Calculated properties

Calculations on LuLaSr<sub>2</sub>F<sub>10</sub> [C2, monoclinic] with SevenNet-0 (machine-learned potential) (remark: doubtful: the cell and its end members may not have kept one structure) yield a formation energy referenced to the C2/c phases of SrLuF<sub>5</sub> and SrLaF<sub>5</sub> of 11.21 meV atom⁻¹.